Compound & Symmetry & Theory & Result \\
\hline
CaZrS3 & Pnma & r²SCAN & rms displacement at 298 K (S, a) 0.087 Å; rms displacement at 298 K (S, b) 0.084 Å; rms displacement at 298 K (S, c) 0.089 Å \\
FeS2O6 & P-1 & r2SCAN+U & rms displacement at 298 K (Fe, a) 0.101 Å; rms displacement at 298 K (Fe, b) 0.096 Å; rms displacement at 298 K (Fe, c) 0.110 Å; rms displacement at 298 K (S, a) 0.104 Å; rms displacement at 298 K (S, b) 0.107 Å; rms displacement at 298 K (S, c) 0.108 Å \\